GGA-PBEsol run on B4N3P(010) slab (No. 8), 5.2 Å slab finished: electron affinity = 4.3 eV
PBE0@PBE run on InGaS2 (No. 160), atomically thin sheet, 1-layer slab (remark: doubtful) finished: electron affinity = 3.5 eV
GGA-PBEsol run on InGa3AlAs5(010) slab (No. 44), 8.1 Å slab finished: electron affinity = 4.1 eV
GGA-PBEsol run on alumotantite (aluminum tantalate), (010) face, 5.6 Å slab finished: electron affinity = 3.1 eV
GGA-PBE run on MgTe (magnesium telluride) (No. 216), (110) face, 9.2 Å slab finished: electron affinity = 3.3 eV
AM05 run on Si3CGe2 (P3m1), (11-20) surface, 3.6 Å film finished: electron affinity = 4.2 eV
revPBE+D3(BJ) run on InGaSe2 (No. 160), atomically thin sheet, 2L (remark: doubtful) finished: electron affinity = 4.1 eV
GGA-PBEsol run on Zn5S4Se(100) slab (No. 44), 7.7 Å slab finished: electron affinity = 3.6 eV
r2SCAN+rVV10 run on In2TeSe (No. 8), atomically thin sheet, 1-layer slab finished: electron affinity = 4.1 eV
DFT-LDA run on tetragonal copper(I) tetraiodomercurate(II), (101) face, 16.7 Å slab finished: electron affinity = 4.7 eV
GGA-PBEsol run on Mg2SnS3(10-10) slab (No. 164), 9.8 Å slab finished: electron affinity = 3.4 eV
HSE06@PBE run on WO2Cl2 (Pmc21), sheet, 1 layer finished: electron affinity = 5.7 eV
GGA-PBEsol run on HAlO2(001) slab (No. 205), 9.5 Å slab finished: electron affinity = 2.7 eV
GGA-PBEsol run on zinc-blende SnC (F-43m), (110) surface, 7.1 Å film, hydrogen-capped finished: electron affinity = 2.5 eV
LAK run on MoSTe, atomically thin sheet (remark: doubtful) finished: electron affinity = 4.9 eV
GGA-PBEsol run on Sb4Te5Se(010) slab (No. 8), 4.2 Å slab finished: electron affinity = 3.6 eV